Simulation summary

We ran DFT (r2SCAN) on a neutral P vacancy (site 2 of 4) in GaAl2P2As [P1] (24-atom cell) (remark: doubtful: the moment doesn't fit the electron count, so bands are partly filled on this k-mesh) and found that its total spin moment ms of the cell is 0.887 μ_B and its largest on-site spin moment is 0.098 μ_B.
When tetragonal Fe4CoPtNi2 [P4/mmm, No. 123] is calculated with DFT-PBEsol, the density of electronic states g(E) within roughly 0.4 eV on either side of the Fermi level is 0.944 states/eV per atom, the degree of spin polarisation around EF is -22.71 % and the largest on-site spin moment is 2.594 μ_B.
When trigonal InAl2P3 [P3m1, No. 156] is calculated with HSE06@PBE, the calculated direct gap Eg,dir is 2.542 eV.
When the (111) surface of L12 Pt3Cd (11.5 Å film) is calculated with DFT (LDA) (remark: doubtful: it includes the strain energy of another functional's geometry), the specific surface energy is 1.68 J m⁻².
We ran DFT-PBE on the (110) surface of rock-salt PbTe [Fm-3m, No. 225] (18.6 Å film) and found that its average nearest-neighbor distance ⟨dNN⟩ is 3.119 Å, its film thickness (nucleus to nucleus) is 16.63 Å and its separation of the closest pair of atoms is 3.081 Å.
When Ca3LaSi8 [P-4m2] is calculated with revPBE, the density of electronic states g(E) within roughly 0.4 eV on either side of the Fermi level is 0.298 states/eV per atom.
When a neutral Al vacancy (next to 8 Al, 3 Nb and 1 Ti) in TiNbAl6 [C2/m] (24-atom cell, from the pure elements) is calculated with DFT (r2SCAN), the energy of formation is 2.99 eV.
We ran DFT-PBE on orthorhombic ordered PdGe0.5Si0.5 [Pmn21, No. 31] and found that its lattice parameter along the a axis is 3.461 Å, its cell length b is 5.829 Å, its lattice parameter c is 6.276 Å, its theoretical density is 8.226 g/cc, its average nearest-neighbor distance ⟨dNN⟩ is 2.498 Å and its separation of the closest pair of atoms is 2.454 Å.